Simulation summary

## Co₄AgNi (P6̄m2, hexagonal)
PBEsol results
formation energy: 0.18 eV/atom

## CsInVCl₆ (P312, trigonal), spins up-up-down-down
HSE06 results
net magnetic moment: 0.00 μB/atom